[HSE06] BaCrO4 [Cmcm], (001) surface, 11.9 Å film: electron affinity χ = 3.88 eV
[HSE06] Zr3VIn2C2 [P3m1], (11-20) surface, 4.9 Å film: DOS within ~0.2 eV of E_F = 0.466 states/eV per atom
[SOGGA] Ni-Au-Zn compound NiAuZn₆ [P4/mmm], neutral O at an interstitial site, 32-atom supercell, referenced to the pure elements (remark: doubtful: it includes the strain energy of another functional's geometry): ΔE_f = 0.27 eV
[PET-OMat-S (machine-learned potential)] UPdSb₂ (uranium palladium antimonide) [P4/nmm], neutral U antisite on the Pd site, 32-atom supercell, referenced to the pure elements: ΔE_f = 1.94 eV
[rVV10] In2S2Se [R-3m]: softest optical mode frequency at q = 0 (negative if unstable) = -62.54 cm⁻¹
[r2SCAN] Ag-Al compound Ag₈Al [I4/mmm], (0 0 1) slab, 8.1 Å thick (remark: doubtful: the k-mesh, or the interpolation on it, may be too coarse): DOS within ~0.2 eV of E_F = 0.362 states/eV per atom
[SCAN+rVV10] CaPtGe (calcium platinum germanide) [Imm2], (1 0 0) slab, 8.6 Å thick: work function = 3.73 eV
[r2SCAN] Zr-Mn-Ga compound Zr₃Mn₈Ga [P3m1], neutral vacancy on the Zr sublattice (next to 12 Mn and 4 Zr), supercell of 36 atoms (remark: doubtful: the cells may be in different spin or electronic states, so their differences needn't come from the stated change): total spin moment per cell = 10.11 Bohr magnetons, largest single-site spin moment (m_max) = 2.466 Bohr magnetons
[BEEF-vdW] chalcopyrite CdGeP₂, Nb substitutional on Ge, 1/8 substitution (remark: doubtful: it includes the strain energy of another functional's geometry): substitution energy = 0.23 eV
[HSE06] Mg₄N₂HF [Imma]: average distance d_avg from H to the 6 nearest atoms = 2.387 angstrom
[LDA] Cd2Hg5Te7 [I-4m2]: calculated energy separation between the highest filled and lowest empty states = 0.000 eV
[PBEsol] NiAs-type TiSe, Sn substitutional on Ti, 1/18 substitution: substitution energy = 4.00 eV
[AM05] Co8Si [I4/mmm], (110) surface, 20.8 Å film (remark: doubtful: it includes the strain energy of another functional's geometry): surface energy γ = 3.31 J m⁻²
[r2SCAN] Rb₂Ga₂As₂O [C2/m]: bulk modulus = 34 GPa
[HSE06+D3] TiS₂I₂ [P-1]: average volume per atom = 28.9 A^3/atom
[PBEsol] Nb-Ru-Co-Ag compound Nb₃Ru₅Co₂Ag₂ [Pm], neutral Nb antisite on the Co site (next to 1 Co, 4 Nb and 7 Ru), supercell of 24 atoms: average outward breathing displacement of the defect's nearest neighbours = 0.075 angstrom, maximum atomic displacement in the host lattice = 0.214 angstrom